GGA-PBEsol predicts that S substituting for P (next to 4 Nb and 2 Ta) in TaNbP2 (space group Imm2) (1 in 18) (remark: doubtful) has a substitution energy E_sub of -0.3 eV.
PBE+D3(BJ) predicts that Te_P in ordered AlAs0.5P0.5 (space group P-4m2) (1/8 substitution) (remark: doubtful: it includes the strain energy of another functional's geometry) has a substitution energy E_sub of 1.4 eV.
DFT-LDA gives Bi substituting for Ge (site 2 of 7) in SiGe (space group Cm) (1 in 21) (remark: doubtful: it includes the strain energy of another functional's geometry) a substitution energy E_sub of 1.6 eV.
r²SCAN+rVV10 predicts that Bi substituting for Si (next to 2 Mo, 5 Si and 3 W) in W2MoSi6 (space group C2/m) (1 in 30) (remark: doubtful: it includes the strain energy of another functional's geometry) has a substitution energy E_sub of 4.3 eV.
r²SCAN+rVV10 gives Ta substituting for Zr in HfZrO4 (space group Pmmn) (1 in 8) (remark: doubtful: it includes the strain energy of another functional's geometry) a substitution energy E_sub of 3.5 eV.
MACE-MPA-0 (machine-learned potential) gives I_Te in VWSe2Te2 (space group P-6m2) (1/8 substitution) (remark: doubtful: it includes the strain energy of another functional's geometry) a substitution energy E_sub of 0.1 eV.
GGA-PBE gives Mn_Ti in Ti2ZrN3 (space group P-3m1) (1/8 substitution) a substitution energy E_sub of 3.4 eV.
GGA-PBE gives In_Sn (site 8 of 10) in Sn5Ge (space group P1) (1/20 substitution) (remark: doubtful: it includes the strain energy of another functional's geometry) a substitution energy E_sub of 0.3 eV.
DFT-LDA predicts that Cu_Mg (6-fold site) in α-Bi2Mg3 (1/18 substitution) (remark: doubtful: it includes the strain energy of another functional's geometry) has a substitution energy E_sub of 2.3 eV.
r²SCAN+rVV10 gives Sb_Te (3-fold site) in GeBi2Te4 (space group R-3m) (1/16 substitution) a substitution energy E_sub of 0.9 eV.
GGA-PBE gives Ga_Si (site 2 of 3) in ordered Ge0.7Si0.3 (space group Cm) (1/9 substitution) a substitution energy E_sub of 0.2 eV.
PET-OMat-S (machine-learned potential) gives Si_Al (next to 3 Rh) in Al6RhCo (space group P-6m2) (1/24 substitution) a substitution energy E_sub of 0.6 eV.
GGA-PBEsol gives Bi_Cd in defect chalcopyrite Al2CdSe4 (space group I-4) (1/5 substitution) a substitution energy E_sub of 2.2 eV.
MACE-MPA-0 (machine-learned potential) predicts that Bi_Si in NiCoSi (space group F-43m) (1/8 substitution) has a substitution energy E_sub of 1.6 eV.
GGA-PBEsol predicts that In substituting for Pb (8-fold site) in α-Pb3V2O8 (space group C2) (1 in 6) has a substitution energy E_sub of 1.2 eV.
r²SCAN+D3(BJ)-ATM gives Te substituting for I (site 2 of 2) in β-BiI (space group C2/m) (1 in 12) (remark: doubtful: it includes the strain energy of another functional's geometry) a substitution energy E_sub of 1.2 eV.
PET-MAD-S 1.6 (machine-learned potential) predicts that Cd_Al (next to 3 As and 1 Sb) in ordered AlAs0.5Sb0.5 (space group R3m) (1/14 substitution) has a substitution energy E_sub of 0.6 eV.
r²SCAN gives Sb substituting for Se in a sheet of In2SeS (1 in 8) (remark: doubtful: it includes the strain energy of another functional's geometry) a substitution energy E_sub of 2.2 eV.
PET-OMat-S+D3(BJ) (machine-learned potential) gives Sn substituting for Sb in SbBr3 (space group R-3) (1 in 8) a substitution energy E_sub of -0.1 eV.
r²SCAN gives Bi_Ti (site 1 of 2) in Ti2WHfO8 (space group Pmm2) (1/4 substitution) (remark: doubtful: it includes the strain energy of another functional's geometry) a substitution energy E_sub of 5.5 eV.
rSCAN gives Ti_Ca in CaGe2 (space group P-3m1) (1/9 substitution) (remark: doubtful: it includes the strain energy of another functional's geometry) a substitution energy E_sub of 1.7 eV.
optB88-vdW gives Ga_Ge in ordered Ge0.5Si0.5O2 (space group P-421m) (1/4 substitution) (remark: doubtful: it includes the strain energy of another functional's geometry) a substitution energy E_sub of 0.7 eV.
GGA-PBEsol predicts that Cd_Ag (site 2 of 3) in Ag5Au (space group P-3m1) (1/20 substitution) has a substitution energy E_sub of -0.3 eV.
GGA-PBE gives C_N in ordered Sc0.5Al0.5N (space group R-3m) (1/14 substitution) (remark: doubtful: it includes the strain energy of another functional's geometry) a substitution energy E_sub of 3.9 eV.
GGA-PBEsol gives Sb substituting for Pt in LiPtF6 (space group R-3) (1 in 4) a substitution energy E_sub of -5.1 eV.
r²SCAN+D3(BJ) gives P_S in 1T-TaS2 (1/18 substitution) a substitution energy E_sub of 1.4 eV.
GGA-PBEsol predicts that S substituting for N in delta-WN (space group P-6m2) (1 in 18) has a substitution energy E_sub of 2.0 eV.
GGA-PBE gives Pb_Al in Al2YLaO6 (space group R32) (1/8 substitution) (remark: doubtful: it includes the strain energy of another functional's geometry) a substitution energy E_sub of 8.2 eV.
GGA-PBE predicts that Zn_Li in AuLiS (space group Fddd) (1/8 substitution) has a substitution energy E_sub of 2.8 eV.
PET-OMat-S (machine-learned potential) gives a zinc-on-boron substitution in α-lithium nitridoborate (1 in 4) a substitution energy E_sub of 4.9 eV.
GGA-PBEsol gives C_P in InB2P2As (space group I-4m2) (1/10 substitution) a substitution energy E_sub of 1.4 eV.
r²SCAN predicts that Ge substituting for P (site 1 of 2) in GaAlP2 (space group Pmc21) (1 in 16) has a substitution energy E_sub of 2.4 eV.